DFT results

Task: estimate the HSE06 hybrid DFT result for a 2D sheet of VCrCl<sub>6</sub> (+3% biaxial strain in its plane).
Answer: largest spin moment on one atom 2.786 μB

Q: What does GGA-PBEsol give for cubic CsRbMnF<sub>6</sub> (No. 216)?
A: The largest spin moment on one atom is 2.697 μB.

Q: What does r2SCAN+D3(BJ) give for triclinic H<sub>12</sub>CuSnN<sub>2</sub>O<sub>6</sub> (No. 2) (+3% biaxial strain in the (100) plane, other dimensions held)?
A: The largest spin moment on one atom is 0.641 μB, the energy relative to the unstrained cell is 3.148 meV/atom and the mean in-plane stress, positive in tension is 2.707 GPa.

Task: estimate the r2SCAN meta-GGA result for cubic Fe<sub>3</sub>Bi<sub>4</sub>O<sub>6</sub>F<sub>6</sub> (No. 217).
Answer: largest spin moment on one atom 3.690 μB